Simulation summary

With WC, we obtain for Hf2CSb (P63/mmc) a density of states within about 0.2 eV of the Fermi level of 0.472 states/eV per atom.